DFT results

dielectric-dependent PBE0 gives ML MoS₂ covered by a-Be₀.₅Si₀.₅O₁.₀₉N₀.₂₇ (remark: a learned potential made the glass; this method failed its lab check) a calculated energy gap of the insulator of 7.397 eV. dielectric-dependent PBE0 predicts that 4H-SiC covered by a-LuPO₄ (remark: a learned potential made the glass) has a calculated energy gap of the insulator of 8.112 eV. dielectric-dependent PBE0 gives GaN covered by a-Y₀.₇La₀.₃O₀.₉₁N₀.₃₉ (remark: a learned potential made the glass) a calculated energy gap of the insulator of 3.363 eV. dielectric-dependent PBE0 gives Ge covered by a-Hf₀.₉Al₀.₁O₁.₉₅ (remark: a learned potential made the glass; this method failed its lab check) a calculated energy gap of the insulator of 6.067 eV. dielectric-dependent PBE0 gives SiGe covered by a-ScTaO₄ (remark: a learned potential made the glass; this method failed its lab check) a calculated energy gap of the insulator of 5.741 eV. dielectric-dependent PBE0 gives amorphous Sc0.6Nd0.4O1.5 on 4H-SiC (remark: a learned potential made the glass; 4f levels left out) a calculated energy gap of the insulator of 5.537 eV. dielectric-dependent PBE0 predicts that GaN covered by a-Si₀.₉P₀.₁O₂.₀₅ (remark: a learned potential made the glass) has a calculated energy gap of the insulator of 9.719 eV. dielectric-dependent PBE0 gives Si covered by a-Ga₀.₆Nb₀.₄O₁.₉ (remark: a learned potential made the glass; this method failed its lab check) a calculated energy gap of the insulator of 5.676 eV.